DFT results

Crystal; Symmetry; Case; Theory; Remark; Result
amorphous-phase Si4O5N2; -; reaction Si-O + H2O → Si-OH + H-O of one molecule with one Si-O bond, scissile bond of 1.65 Å chosen to give a low-energy transition structure, attacked Si center bearing 2 O and 2 N, departing O 2-fold coordinated by Si with a bond angle of 91°; transition-state theory on r2SCAN+rVV10; "not checked against measurements; a learned potential made the glass; the highest of 2 saddles; no tunnelling or back reaction"; "log10(A/s⁻¹) at 25 °C (ZPE term included in A) 14.3; common logarithm of the rate constant in s⁻¹ at T = 400 °C, given a molecule neighboring the bond 11.7; lg r at 400 °C (reaction frequency r per bond in s⁻¹, gas uptake equilibrated at 1 bar) 4.8; log10(A/s⁻¹) at 400 °C (ZPE term included in A) 13.6; common logarithm of the rate constant in s⁻¹ at T = 900 °C, given a molecule neighboring the bond 12.3; lg r at 900 °C (reaction frequency r per bond in s⁻¹, gas uptake equilibrated at 1 bar) 4.7"
OH-terminated α-cristobalite SiO2(101) with 4.9 single Si-OH groups per nm²; -; "band of the O-H stretch of OH bonded to Si (the higher in wavenumber of 2 such; one mode per cell) at the reacting site after the step O-H* + SiH2I2 → O-SiH2I* + HI, slab model with a cell area of 1.6 nm²"; r2SCAN+rVV10; "not checked against measurements; the product may have lower forms"; infrared intensity per cell for polarization perpendicular to the surface 37 km/mol
niobium rhenium silicide (NbReSi); #46; r²SCAN meta-GGA geometry, axes labelled b, a, c from longest to shortest; r2SCAN + Boltzmann transport with a constant relaxation time; "this method missed its lab check on Hall coefficients for a constant mean free path; the mean Hall coefficient's sign depends on the scattering that is assumed"; "weak-field ordinary Hall coefficient at 295 K with the magnetic field along the a axis 12.4 ×10⁻¹⁰ m³/C; weak-field ordinary Hall coefficient at 295 K with the magnetic field along the b axis -14.2 ×10⁻¹⁰ m³/C; low-field ordinary Hall coefficient RH at 295 K for B ∥ c -1.07 ×10⁻¹⁰ m³/C; direction-averaged ordinary low-field Hall coefficient RH at 295 K (negative for electrons) -0.976 ×10⁻¹⁰ m³/C"
gas-phase dissociation SiH(vinyl)⁻ → SiH + C2H3⁻; -; -; ωB97M-V//ωB97X-D3(BJ); not checked against measurements; fragmentation energy at 0 K 3.85 eV
clean W(110) surface; -; "reaction MoCp2H2 → MoH(C5H5)2* + H* (MoCp2H2 = bis(cyclopentadienyl)dihydridomolybdenum) at a full inhibitor layer of bis(dimethylamino)dimethylsilane (bound by SiMe2(NMe2)2 → SiC4H12N* + C2H6N*; 1.3 per nm²), less one molecule per cell,, 1.48 nm² periodic slab model"; r2SCAN+rVV10; -; "reacting Mo-H distance at the transition state 2.39 Å; reacting H-W distance at the transition state 1.82 Å"
aqueous cleavage of the Si-Si bond of SiH(OSiH3)2-SiH3 (a cluster model of silicon's native oxide) by HF; -; 3 additional explicit water molecules, 1 M etchant, associative pathway, not the lowest path found; ωB97M-V/SMD//B3LYP-D4; this method missed its lab check; Gibbs free energy of activation ΔG‡ at 25 °C for the greatest climb from the reactants or any previously reached minimum 89.1 kJ/mol
the gas-phase reaction Si(NMe2)3(Me-amd) → Si(NMe2)3 + Me-amd; -; Me-amd: N,N'-dimethylacetamidinato; PBE0-D3(BJ); -; "shortest Si-N distance to the leaving group in the reactant geometry 1.751 Å; d_max(Si-N) to the leaving ligand in the reactant 3.955 Å; total Wiberg-Mayer bond order to the dissociating ligand 0.79; reciprocal of the compliance constant of the bond that breaks 362 N/m; q_Bader(leaving ligand) in the reactant -0.80 e; electronic dissociation energy to frozen fragments 428 kJ/mol"
Hf0.5Zr0.5O2:Ba (Pca2₁, 3.12% cation-site substitution, 1.56% of O sites vacant for charge balance); -; (111) film, εxx = εyy = +1%, single SQS cell (Zr16Hf15BaO63); r2SCAN+rVV10; -; "⟨Z*⟩ of Ba 2.84 e; ⟨Z*⟩ of Hf 5.24 e; ⟨Z*⟩ of Zr 5.30 e; ⟨Z*⟩ of O -2.64 e"
the gas-phase dissociation GeMe3(OiPr)⁺ → GeMe3 + OiPr⁺ (rearranged); -; -; ωB97M-V//ωB97X-D3(BJ); not checked against measurements; fragmentation energy at 0 K 0.95 eV
monoclinic ZrO2; P21/c; N on O's site next to Si on Zr's site, charge -1, on the O site with 4 Zr at 2.15 to 2.27 Å; r2SCAN; -; "QTAIM charge of a single O atom 1.9 Å away from the defect centre -1.47 e; QTAIM charge of a single O atom 2.1 Å away from the defect centre -1.50 e; QTAIM charge of a single O atom 2.4 Å away from the defect centre -1.49 e; QTAIM charge of a single Zr atom 2.5 Å away from the defect centre 2.61 e; average partial charge from Bader analysis of 2 oxygen atoms 2.7 Å away from the defect center -1.29 e; QTAIM charge of a single Zr atom 2.8 Å away from the defect centre 2.64 e"
wurtzite zinc oxide; -; C substitutional on O, charge 0, spin 1, about C1 symmetry, nucleus: O with 4 Zn at 1.98 to 2.01 Å, 3.15 Å from the atom with the most spin; HSE06; the sign means little, as η is near 1; "¹⁷O quadrupole coupling constant -0.27 MHz; asymmetry parameter η 0.90"
amorphous HfO2 with 6.7 OH per nm²; -; "reaction O-H* + HfCl4 → O-HfCl3* + HCl at a full inhibitor layer of iodoethane (bound by EtI → C2H5* + I*; 1.7 per nm²), 1.19 nm² cell, gas at 10 Pa"; transition-state theory on ωB97M-V//r2SCAN+rVV10; "not checked against measurements; one patch of a glass that a learned potential made; with estimated vibrations"; "activation energy of the reaction from the adsorbed state, from the local Arrhenius slope at 250 °C 1.30 eV; log10 of the forward rate constant from the adsorbed state (s⁻¹) at 250 °C 0.6; log10(k_rev/s⁻¹) at 250 °C 9.0; log10 of the reaction probability at 250 °C -0.1"
TiF4 on (131)-oriented C54 TiSi2 with a mixed Si/Ti terminating layer (crystal axes chosen so that a < b < c); -; -; r2SCAN+rVV10//rev-vdW-DF2; "the same calculation in rev-vdW-DF2 missed its lab check on binding energies; some starts fell apart, so it may be short-lived"; "Gibbs free energy change on adsorption (harmonic) at 200 °C and 10 Pa -1.65 eV; Gibbs free energy change on adsorption (harmonic) at 300 °C and 10 Pa -1.40 eV; Gibbs free energy change on adsorption (harmonic) at 400 °C and 10 Pa -1.15 eV"
ZrO2:Sc (Pca2₁, 6.25% cation-site substitution, 1.56% of O sites vacant for charge balance); -; polar-phase (001) in-plane lattice, ε∥ = 0%, this phase in its lowest-energy epitaxial orientation, single quasirandom Zr30Sc2O63 supercell; r2SCAN; not checked against measurements; ΔE relative to the polar Pca2_1 film 0.0 meV per formula unit
ScF3(100) at its fivefold site; -; reaction ScBr3* → Sc vacancy + ScBr3(g) at a top Sc atom (originally bonded to 5 F), in-plane supercell area: 1.62 nm2; rev-vdW-DF2//r2SCAN+rVV10; "not checked against measurements; a state may be metastable; the vacancy's form may be peculiar to r2SCAN+rVV10"; etch product desorption energy 4.50 eV
conversion of adsorbed TaBr5 and adsorbed AlI3 into adsorbed AlBrI3 and adsorbed TaBr4 on Al-terminated Al3Ta(110); -; -; harmonic transition-state theory on r2SCAN+rVV10//rev-vdW-DF2; "the same calculation in rev-vdW-DF2 missed its lab check on barriers; a bond is so stretched that an adsorbate may be little more than its pieces; further bonds break past the saddle"; log10 of the backward rate constant in site⁻¹ s⁻¹ at 300 °C and unit coverages 1.4
gaseous WCp(CO)2(NO); -; name: dicarbonyl(cyclopentadienyl)(nitrosyl)tungsten; ωB97M-V//ωB97X-D3(BJ); -; "cation relaxation energy (E_relaxed − E_neutral geometry) -0.24 eV; anion relaxation energy (E_relaxed − E_neutral geometry) -0.50 eV"
copper; #225; Cu-site Hf at the energy barrier top for 1/2[1-10] shear on (110); r2SCAN; -; "Bader charge of Hf at the site nearest the fault plane 1.62 e; shortest interatomic distance from Hf at the site adjacent to the fault plane (closest site) 2.484 Å; Bader charge of Hf far from the fault 1.55 e; shortest bond length of Hf in the bulk-like region away from the fault 2.609 Å; relaxation volume at a bulk-like site far from the fault plane 10.6 Å³"
TiCl4 adsorbate on a clean InP(110) substrate; -; associative (non-dissociative) adsorption at 0.68 nm⁻²; RPA+rSE@PBEsol//r2SCAN+rVV10; not checked against measurements; electronic adsorption energy ΔE_ads, exothermic negative -1.55 eV
octafluorocyclobutane adsorbed on bare Mo(110); -; associative (non-dissociative) adsorption at 0.89 nm⁻²; r2SCAN+rVV10; this method missed its lab check; electronic adsorption energy ΔE_ads, exothermic negative -0.41 eV
Ga2O3 with an amorphous structure; -; "nearest metal to an H on metal at an O vacancy holding one H (charge -1; with two electrons trapped on metals)"; HSE06 ΔSCF on r2SCAN geometries; "not checked against measurements; a learned potential made the glass; some sites include a lasting rearrangement of the glass; most sites are probably less stable than at charge +1"; 1σ scatter in ΔEB(Ga 2p) over 10 sites where the atom is Ga 0.30 eV
vacuum-separated Hf0.5Zr0.5O2 (110) slab containing 2 cation planes and constructed from the tetragonal structure (space group P42/nmc); -; indexed with a = 3.6 Å, b = 3.6 Å, c = 5.2 Å, Hf and Zr on alternating planes, each surface with 2 × (2 F in place of one O) per 26 Å²; r2SCAN+rVV10; "not checked against measurements; the film left that phase as it relaxed, and what it became depends on the search"; distance between cation planes 1 and 2, counting inward from the surface (average of top and bottom faces) 2.818 Å
the aqueous cleavage of the Si-H bond of Si-H on the dimer of a nine-atom cage cut from Si(100) and capped with H (a cluster model of silicon) by F⁻; -; 3 further explicit waters, etchant at 1 mol/L, associative path; ωB97M-V/SMD//B3LYP-D4; this method missed its lab check; electronic energy of the product complex relative to the isolated reactants -52.3 kJ/mol
gas-phase dissociative electron attachment e⁻ + ZnCl2(py) → ZnCl(py)⁻ (as loosely held pieces) + Cl; -; py: pyridine; ωB97M-V//ωB97X-D3(BJ); not checked against measurements; reaction threshold energy from thermochemistry at 0 K 2.96 eV
c-silicon; -; substitutional Ge atom neighboring interstitial C, charge +1, spin 1/2, about Cs symmetry, nucleus: Si with 1 C at 1.85 Å and 3 Si at 2.34 to 2.45 Å, 1.85 Å from the atom with the most spin; DD-PBE0 on HSE06 geometries; sensitive to the k-mesh; net unpaired spin inside the atomic Voronoi polyhedron 0.019 electrons
hydroxylated (0001) surface of α-Al2O3 with a bridging OH density of 15.3 nm⁻²; -; in-plane supercell area: 1.37 nm2; HSE06//r2SCAN+rVV10; -; "valence-band maximum (VBM) of the upper half-slab on the absolute vacuum scale -6.50 eV; CBM of the slab's upper half vs. vacuum -0.63 eV"
gas-phase reaction [Ga(OiPr)]2 → 2 Ga(OiPr); -; -; a collision-limit estimate on ωB97M(2)//PBE0-D3(BJ); not checked against measurements; "maximum possible log10 k∞ at 200 °C, k∞ in s⁻¹ 6.4; maximum possible log10 k∞ at 300 °C, k∞ in s⁻¹ 8.8; maximum possible log10 k∞ at 400 °C, k∞ in s⁻¹ 10.4"
Rh_Ta in a-Ta2N; -; mean of the per-site values; r2SCAN; a learned potential made the glass; "Bader charge of Rh -0.46 e; Rh Bader volume 17.5 Å³; magnetic moment of the rhodium atom, m(Rh) 0.0 μB; distance between Rh and the closest atom 2.09 Å"
Be-doped antipolar orthorhombic Pbca Hf0.5Zr0.5O2 with 3.12% Be on the cation sites and 1.56% charge-compensating O vacancies on the O sites; -; 0 GPa, Zr16Hf15BeO63 quasirandom supercell, single configuration; HSE06 on r2SCAN+rVV10 geometries; not checked against measurements; "top of the occupied states relative to that of the polar Pca2_1 phase, anion-aligned -0.07 eV; CBM position referenced to the CBM of the polar Pca21 phase, using anion alignment 0.03 eV"
free pair of neutral vanadium and iron atoms; -; state: lowest found, energy reference: free atoms; scalar-relativistic LDA; not checked against measurements; "interatomic potential at 0.5 Å 1053.1 eV; interatomic potential at 0.6 Å 524.4 eV; interatomic potential at 0.7 Å 273.5 eV; interatomic potential at 0.8 Å 149.2 eV; interatomic potential at 0.9 Å 82.91 eV; interatomic potential at 1 Å 44.74 eV"
the gas-phase dissociative electron attachment e⁻ + InH3(NCMe) → InH3⁻ + MeCN; -; NCMe: acetonitrile; r2SCAN-D4//ωB97X-D3(BJ); not checked against measurements; reaction threshold energy from thermochemistry at 0 K -0.10 eV
disordered RuO2 layer on Ru(0001), with 3.8 OH per nm² (a model of ruthenium's native oxide); -; "reaction Hf(NMe2)4 → C8H23HfN4* + H* (by C-H scission; Hf(NMe2)4 = tetrakis(dimethylamido)hafnium) at a full inhibitor layer of acetic acid (bound by AcOH + OH* → C2H3O2* + H2O; 3.8 per nm²), 1.57 nm² cell"; optB88-vdW//r2SCAN+rVV10; "not checked against measurements; a product has no bond to the surface, and might desorb; its electronic state is in doubt; one patch of a glass that a learned potential made"; reaction energy from the separated reactants to the adsorbed products -1.09 eV